the aqueous [Ce(C₄H₄O₅)(H₂O)₆]⁺ ion (tricapped trigonal prismatic, doublet, ligand bound by 1 alcohol OH and 2 carboxyl O, protonated at coordinated alcohol O; ligand, in any protonation state: L-malate) was studied in B3LYP-D4/C-PCM with no outer waters, where its O–H bond length of the H with the most positive partial charge equals 0.970 Å, its ZPVE equals 598.9 kJ/mol and its cerium coordination number (CN) equals 9.

Ag(C₂H₃O₂)(OH)⁻ (aq) (linear, singlet, ligand bound by 1 carboxyl O; ligand, in any protonation state: acetate) was studied in B3LYP-D4/C-PCM with no outer waters, where its O–H bond length of the H with the most positive partial charge equals 0.969 Å, its ZPVE equals 160.8 kJ/mol and its silver coordination number (CN) equals 2.

Within B3LYP-D4/C-PCM with no outer waters, aqueous [Fe(CH2N5)2(H2O)4] (octahedral, quintet, ligand bound by 2 ring N; ligand, in any protonation state: 5-aminotetrazolate) is found to have an O–H bond length of the H with the most positive partial charge of 0.971 Å, a ZPVE of 540.1 kJ/mol and an iron coordination number (CN) of 6.

Within B3LYP-D4/C-PCM with no outer waters, [Ta(C₇H₄O₃)(OH)₃(H₂O)] in aqueous solution (distorted octahedral, singlet, ligand bound by 1 carboxyl O and 1 phenolic O; ligand, in any protonation state: salicylate) is found to have an O–H bond length of the H with the most positive partial charge of 0.972 Å, a ZPVE of 417.6 kJ/mol and a tantalum coordination number (CN) of 6.

Within B3LYP-D4/C-PCM with no outer waters, Ce(NO₂)(H₂O)₇²⁺ (aq) (distorted capped square antiprismatic, doublet, ligand bound by 2 O; ligand, in any protonation state: nitrite) is found to have an O–H bond length of the H with the most positive partial charge of 0.971 Å, a ZPVE of 457.2 kJ/mol and a cerium coordination number (CN) of 9.

aqueous [Hf(C6H5O3)(OH)5]²⁻ (octahedral, singlet, ligand bound by 1 phenolic O; ligand, in any protonation state: maltolate) was studied in B3LYP-D4/C-PCM with no outer waters, where its O–H bond length of the H with the most positive partial charge equals 0.967 Å, its ZPVE equals 423.7 kJ/mol and its hafnium coordination number (CN) equals 6.